{"formula": "gaseous CrO2Cl", "case": "name: chlorodioxochromium", "xc": "ωB97M-V without VV10//ωB97X-D3(BJ)", "remark": "not checked against measurements", "average static electronic dipole polarizability [Å3]": 7.66}
{"formula": "hydroxylated anatase TiO2(001) (4.7 terminal OH nm⁻²) after exchange of 4.7 OH nm⁻² for Br", "case": "removal of one surface atom as TiBr4(g), 1.28 nm² slab cell", "xc": "RPBE//r²SCAN+rVV10", "remark": "not checked against measurements; an upper bound", "removal energy at the easiest site found, with any ligands taken from the surface [eV]": 3.16}
{"formula": "bcc Mo(111) with one adsorbed H atom per cell", "case": "155 Å² surface cell", "xc": "DFT-r2SCAN", "mean interatomic distance of bonded Mo–H pairs linking added atoms and substrate [Å]": 1.91}
{"formula": "SiH2I2 adsorbed at the hydroxylated (111) facet of bixbyite-structured Y2O3 bearing 3.1 bridging OH groups per nm²", "case": "molecular adsorption, coverage 0.52 nm⁻²", "xc": "r²SCAN+rVV10", "remark": "not checked against measurements; at best metastable, as a reacted form is lower in r2SCAN+rVV10", "E_ad (negative values indicate attraction to the surface) [eV]": -1.93}
{"formula": "β-Si3N4(0001) with 6.0 NH2 and 6.0 NH per nm², in which Cl has replaced 2.0 NH2 per nm²", "case": "reaction NH2(surface) + HCl(g) → Cl(surface) + NH3(g), 1.50 nm² slab cell", "xc": "rev-vdW-DF2//r²SCAN+rVV10", "remark": "not checked against measurements", "coverage-averaged reaction energy, 0 → this coverage [eV]": -0.46, "incremental reaction energy, averaged from 0.7 per nm² up to this coverage [eV]": -0.47}
{"formula": "bare W(110)", "case": "reaction [C7H7N]H* + HfCl4 → [C7H7N]HfCl3* + HCl at a full inhibitor layer of p-toluidine (bound by toluidine → C7H8N* + ½ H2; 2.0 per nm²), 1.48 nm² cell, gas at 10 Pa", "xc": "transition-state theory on r²SCAN+rVV10", "remark": "not checked against measurements; with estimated vibrations", "Arrhenius activation energy E_a with the adsorbed state as initial state, T = 250 °C [eV]": 1.86, "log₁₀ of the Arrhenius prefactor for the surface reaction starting from the adsorbed state, in s⁻¹, at 250 °C": 13.1, "lg(k/s⁻¹) for the reaction starting from the adsorbed state, 250 °C": -4.8, "log10(k_−1/s⁻¹) for the reverse step at 250 °C": 11.9, "base-10 logarithm of the reactive sticking coefficient, 250 °C": -10.3}
{"formula": "zinc-blende InP", "sg": "F-43m, #216", "case": "vacancy on the indium sublattice, spin-polarized, total moment 1 μB at charge state 0 and 2 μB at charge state -1, not the lowest-energy structure but a metastable one at charge state 0", "xc": "HISS", "remark": "the same atoms are lower as another defect; may be a broken-symmetry spin state; the spin is unsure; the carrier changes its orbital on the way; such barriers missed their lab check, and real ones can be far lower", "Marcus barrier for valence-band hole capture by the -1 charge state [eV]": 0.02}
{"formula": "the aqueous cleavage of the Si-N bond of Si(NH2)2(OH)-NHSiH3 (a cluster model of silicon nitride) by HCl", "case": "3 further explicit waters, etchant at 1 mol/L, its parts already together, associative path", "xc": "PBE0-D3(BJ)/SMD//B3LYP-D4", "remark": "this method missed its lab check; probably overstates the barrier, as another protonated group would leave first; ωB97M-V's Si-N barriers are far below those from measured etch rates", "ΔG‡ at 25 °C (maximum rise in G from the reactants or any prior minimum) [kJ/mol]": 107.4, "log₁₀(k_TST/s⁻¹) per bond (25 °C, [preassociated etchant] = 1 M)": -6.0}
{"formula": "gaseous WBr2", "case": "name: tungsten dibromide", "xc": "ωB97M-V//ωB97X-D3(BJ)", "ground-state 2S + 1 value": 5}
{"formula": "simulation model 2 of a non-crystalline SiO2 layer over non-crystalline InGaZnO4", "case": "Zn atom (bonded to 5 O at 1.96 to 2.21 Å; 5.1 Å into the amorphous InGaZnO4 from the interface) in a stack", "xc": "r²SCAN ΔSCF on HSE06 geometries", "remark": "atoms' shifts narrowly missed their lab check; one small model of the interface", "core-level shift (CLS) of Zn 2p from its mean binding energy at interior sites of the amorphous InGaZnO4 [eV]": -0.18}
{"formula": "tellurobismuthite (Bi2Te3)", "case": "interstitial arsenic atom", "xc": "DD-RSH-CAM", "remark": "a lower state may be missing; spin-orbit coupling matters here, and is left out; this method missed its lab check", "(3+/−) transition level above the valence band [eV]": 0.42, "(3+/−) transition level below the conduction band [eV]": 0.27}
{"formula": "orthorhombic LaNi", "sg": "Cmcm, #63", "case": "a < c < b", "xc": "r²SCAN + Boltzmann transport with electron-phonon scattering", "remark": "this method missed its lab check on Hall coefficients for a constant mean free path; so anisotropic that a polycrystal's value can lie far from the mean", "ordinary Hall coefficient for B ∥ a and ω_cτ ≪ 1 at 295 K (R_H < 0 for electrons) [×10⁻¹⁰ m³/C]": -1.93, "ordinary low-field Hall coefficient R_H for B ∥ b at 295 K (negative for electrons) [×10⁻¹⁰ m³/C]": 0.433, "R_H (ordinary, B → 0, B ∥ c, T = 295 K, negative if electron-like) [×10⁻¹⁰ m³/C]": -0.673, "ordinary ⟨R_H⟩ (295 K, B → 0, orientation average) [×10⁻¹⁰ m³/C]": -0.722, "Hall mobility μ_H limited by electron-phonon scattering (T = 295 K, from orientationally averaged quantities) [cm² V⁻¹ s⁻¹]": 1.7}
{"formula": "gas-phase dissociative electron attachment e⁻ + tBuNHNH2 → (CH3)2CNHNH2⁻ (as loosely held pieces) + CH3", "case": "parent molecule: tert-butylhydrazine", "xc": "PBE0-D3(BJ)//ωB97X-D3(BJ)", "remark": "not checked against measurements", "thermodynamic threshold energy at 0 K [eV]": 2.02}
{"formula": "amorphous Ga-Zn oxide (Ga:Zn = 5:1)", "case": "H atom (neighbours Ga at 1.59 Å (which has 4 O); nearest O at 2.53 and 2.57 Å) at an O vacancy holding one H (charge 0; as H on metal; the missing O was bonded to 3 Ga; nearest metals Ga at 1.6 Å, Ga at 1.7 Å, Ga at 1.9 Å, Zn at 3.2 Å and Ga at 3.3 Å)", "xc": "LAK on r²SCAN geometries", "remark": "a learned potential made the glass; this form is never the stable one in HSE06", "local s spin magnetization inside the PAW sphere [electrons]": 0.004}
{"formula": "monoclinic HfO2", "sg": "P21/c, #14", "case": "oxygen-site fluorine paired with oxygen-site carbon, charge -1, on the O site with 4 Hf at 2.14 to 2.25 Å and the O site with 3 Hf at 2.04 to 2.14 Å, atom: Hf with 5 O at 2.06 to 2.26 Å, 1 C at 2.11 Å and 1 F at 2.34 Å, 2.1 Å from the defect", "xc": "HSE06 ΔSCF on r²SCAN geometries", "remark": "such values missed their lab check, which had only other elements; the frozen core may make Hf's shifts 10 to 20% too large", "ΔBE(Hf 4f) vs. defect-free bulk [eV]": -1.08}
{"formula": "amorphous InGaZnO4", "case": "O atom (bonded to 1 In, 1 Ga and 2 Zn; 3.44 Å from the defect) at an O vacancy holding one H (charge -1; as H on metal; the missing O was bonded to 1 In, 1 Ga and 1 Zn; nearest metals Ga at 1.8 Å, Zn at 2.1 Å, In at 2.6 Å, Zn at 2.7 Å and Zn at 3.3 Å)", "xc": "HSE06 on r²SCAN geometries", "remark": "such values missed their lab check; a learned potential made the glass; it may ionize in a larger cell; metals trap two of the electrons, and in HSE06 such forms are almost never as stable as charge +1; includes a lasting rearrangement of the glass", "¹⁷O NMR quadrupolar coupling parameter C_Q [MHz]": -1.14}
{"formula": "bare Cu(111)", "case": "reaction [C5H9O2]* + Ru(tmm)(CO)3 → [C5H9O2]Ru(tmm)(CO)2* + CO (Ru(tmm)(CO)3 = tricarbonyl(trimethylenemethane)ruthenium) at a full inhibitor layer of pivalic acid (bound by tBuCOOH → C5H9O2* + ½ H2; 3.4 per nm²), 1.48 nm² cell", "xc": "r²SCAN+rVV10", "remark": "an unconfirmed saddle", "reacting Ru–O bond distance at the saddle point [Å]": 2.86, "reacting Ru–C bond distance at the saddle point [Å]": 3.10}
{"formula": "α-Al2O3", "case": "aluminum-site magnesium paired with oxygen-site fluorine, lowest-energy structure taken separately for each charge", "xc": "DFT-HSE06", "remark": "the supercell may bias an open shell's anisotropy; not checked against measurements", "dΔE_f/dε for (001) in-plane biaxial strain (positive in tension), q = +1, ε_F = 0 at the VBM [meV/%]": -86, "strain derivative of the defect formation energy for uniaxial stress along [100] (tensile strain positive), charge state +1, E_F at the VBM, minimum over defect orientations [meV/%]": -49, "upper limit over orientations of the formation energy vs. tensile strain slope, uniaxial stress along [100], charge +1, Fermi energy at the valence band edge [meV/%]": -8}
{"formula": "an extra K atom in hydrogenated amorphous silicon carbonitride (SiCN:H) with 21% H", "case": "charge 0, mean over cells", "xc": "DFT-r2SCAN", "remark": "not checked against measurements; the glass is a bond-switching model; charge or spin leaves the guest in some cells; the guest binds to a flaw of the glass in some cells; a lower path may be missing", "activation barrier for moving 10 Å from the ground-state site [eV]": 2.79}
{"formula": "As in place of one Mo atom 0.1 Å below the Mo/Si-terminated tetragonal MoSi2(110) surface", "case": "As relaxes off the site", "xc": "BEEF-vdW on rescaled rev-vdW-DF2 geometries", "remark": "the same calculation in rev-vdW-DF2 missed its lab check on pure metals; metastable, as the impurity lies lower away from the site", "substitutional incorporation energy (As source: gaseous AsH3 minus 3/2 H2, Mo sink: crystalline Mo) [eV]": 0.43, "E_segr from a like site at 4.6 Å depth to this site (negative if exothermic) [eV]": -4.10}
{"formula": "amorphous indium gallium zinc oxide with an atomic ratio of In:Ga:Zn = 3:1:1", "case": "O atom (bonded to 2 In and 2 Zn; 3.45 Å from the defect) at interstitial H (charge -1; as a hydroxyl; nearest metals Ga at 2.4 Å, Zn at 2.7 Å, Ga at 2.8 Å, Zn at 2.8 Å and Zn at 3.0 Å)", "xc": "DFT-r2SCAN", "remark": "such values missed their lab check; a learned potential made the glass; it may ionize in a larger cell; metals trap two of the electrons, and in HSE06 such forms are almost never as stable as charge +1; includes a lasting rearrangement of the glass", "¹⁷O NMR quadrupolar coupling parameter C_Q [MHz]": -1.47, "electric field gradient asymmetry parameter": 0.84}
{"formula": "an isolated pair of neutral C and Pb atoms", "case": "lowest electronic state found, spin-unrestricted", "xc": "scalar-relativistic r²SCAN", "mean-square total spin ⟨S²⟩ at a distance of 1.1 Å": 0.00, "mean-square total spin ⟨S²⟩ at a distance of 1.2 Å": 0.00, "mean-square total spin ⟨S²⟩ at a distance of 1.3 Å": 0.00, "mean-square total spin ⟨S²⟩ at a distance of 1.4 Å": 0.00, "mean-square total spin ⟨S²⟩ at a distance of 1.5 Å": 0.00, "mean-square total spin ⟨S²⟩ at a distance of 1.6 Å": 0.00}
{"formula": "tetragonal WSi2", "sg": "I4/mmm, #139", "case": "C11b structure, equibiaxial tension in the (110) plane, out-of-plane stress relaxed", "xc": "DFT-r2SCAN", "remark": "past the first instability in r2SCAN", "average biaxial true stress at 10% equibiaxial strain [GPa]": 33.9, "average biaxial true stress at 12% equibiaxial strain [GPa]": 35.9, "average biaxial true stress at 14% equibiaxial strain [GPa]": 36.8, "average biaxial true stress at 16% equibiaxial strain [GPa]": 36.8, "average biaxial true stress at 18% equibiaxial strain [GPa]": 35.1}
{"formula": "GaN", "sg": "P63mc", "case": "ordered alloy with Sc on 1 of 2 Ga sites, wurtzite structure, neutral GaScN2 cell of symmetry P3m1, Sc fills whole (0001) planes, in shear on (10-10) along [-12-10], other stresses relaxed", "xc": "HSE06 on r²SCAN geometries", "remark": "not checked against measurements; earlier instabilities weren't tested", "estimated ideal shear strength (ISS) at the peak strain from r2SCAN [GPa]": 8.64}